First-principles data

Formula	Case	Theory	Remark	Migration barrier at a hydrostatic volumetric strain of -1.5% [eV]	Migration barrier at a hydrostatic volumetric strain of +1.5% [eV]	Migration energy at -2% biaxial strain in the (001) plane [eV]	Migration energy at +2% biaxial strain in the (001) plane [eV]	Diffusion barrier under uniaxial [100] loading, strain -1% [eV]	Diffusion barrier under uniaxial [100] loading, strain +1% [eV]
β-trisilicon tetranitride	Ge_i migration, path: the lowest for long-range travel along one line, charge 0	DFT-r2SCAN	not checked against measurements	0.046	0.059	0.075	0.035	0.119	0.073